DFT results

ωB97M-V//ωB97X-D3(BJ) predicts that the gas-phase dissociation MoO2(NMe2)2⁺ → MoO2(NMe2)⁺ + NMe2 (remark: not checked against measurements) has a dissociation energy at 0 K of 3.38 eV.
r²SCAN predicts that diffusion of interstitial H in niobium carbide in Fm-3m (at the highest-energy saddle point for 3D diffusion, H coordinated by 4 C and 3 Nb) has a shortest H-C distance of 1.76 Å, a shortest H-Nb distance of 1.88 Å, a distance of H from the nearest ideal C site of 1.63 Å and a length of H's hop of 0.88 Å.